We ran r²SCAN on ZnCdP2O7 (C2, #5) and found that its net spin moment is 0.00 μ_B/atom.
We ran r²SCAN on SmSF (P4/nmm, #129) (remark: 4f moments left out) and found that its net spin moment is 0.00 μ_B/atom.
When SnRb2TeO6 (R3, #146) is calculated with r²SCAN, the net spin moment is 0.00 μ_B/atom.
When PtCs6Te (Amm2, #38) is calculated with rev-vdW-DF2, the net spin moment is 0.00 μ_B/atom.
When Ba2TeF2 (I4/mmm, #139) is calculated with r2SCAN+rVV10, the net spin moment is 0.00 μ_B/atom.
When Pt2K (Fd-3m, #227) is calculated with PBE, the net spin moment is 0.00 μ_B/atom.
We ran r²SCAN on Li4NaKO3 (I4mm, #107) and found that its net spin moment is 0.00 μ_B/atom.
We ran r²SCAN on Sn2NiNb4Si (I4/mcm, #140) (remark: the magnetic order is undecided) and found that its net spin moment is 0.04 μ_B/atom.
When RhTaTe2 (P3m1, #156) is calculated with r²SCAN, the net spin moment is 0.00 μ_B/atom.
When Lu3SbSe6 (C2/c, #15) is calculated with r2SCAN+rVV10, the net spin moment is 0.00 μ_B/atom.
When PbLa3 (Pm-3m, #221) is calculated with PBE, the net spin moment is 0.00 μ_B/atom.
When Os2YB2 (Fddd, #70) is calculated with PBEsol, the net spin moment is 0.00 μ_B/atom.
When SnSb2Te4 (R-3m) is calculated with r2SCAN+rVV10, the net spin moment is 0.00 μ_B/atom.
When NaTa2N3 (P-3m1) is calculated with r²SCAN, the net spin moment is 0.00 μ_B/atom.
When MgAl6Si3C6O4 (C2) is calculated with r²SCAN, the net spin moment is 0.00 μ_B/atom.
We ran r²SCAN on MgPb (P4/mmm) and found that its net spin moment is 0.00 μ_B/atom.